## thermal ALD of Ru on Ru(10-15) from Ru(PhEt)(chd), then O3, then H2, doses: 10 Pa for 2 s then 100 Pa for 10 s then 100 Pa for 10 s, with 5 s purges, PhEt: ethylbenzene, chd: 1,3-cyclohexadiene
a mean-field microkinetic model on optB88-vdW//rev-vdW-DF2 (worse than guessing on published processes) results
remark: this model missed its lab check; every site acts as a step edge in the model; the precursor already loosens a ligand as it lands; the model has no sink for the precursor's carbon, so any that stays limits growth; unlimited, CVD-like growth from an endless supply of gas, with solid C favoured
net per-cycle Ru growth at 300 °C: 7200 atoms/nm²
net per-cycle Ru growth at 400 °C: 4500 atoms/nm²